Computed values

CCHC(C)O* → CHC* + CCO* on Ru(10-11) | RPBE//rev-vdW-DF2 (remark: not checked against measurements) | reaction energy for separately adsorbed reactants and products: -0.38 eV
reaction MoO(acac)2(OH)* + H* → MoO(acac)2* + H2O* on Mo(321), acac: acetylacetonate | rev-vdW-DF2 (remark: this method puts whole depositions too far uphill) | reaction energy for separately adsorbed reactants and products: 0.84 eV